Within r²SCAN+U shifted to the HSE06 gap, Mn3Ni2O8 (Pmn2_1) is found to have an optical absorption edge at 1 μm⁻¹ (direct transitions only) of 3.17 eV, a calculated onset–gap separation (E_onset − E_gap) of 0.21 eV, an optical absorption edge at 10 μm⁻¹ (direct transitions only) of 3.40 eV, a direct-transition absorption coefficient α(589 nm) of 0.00 per μm and an ideal solar cell efficiency for a 0.5 μm thick absorber with direct absorption only of 3.1 %.

Sr3P2S8 (P-3m1) was studied in DFT (r2SCAN), where its average electron effective mass equals 0.51 m₀.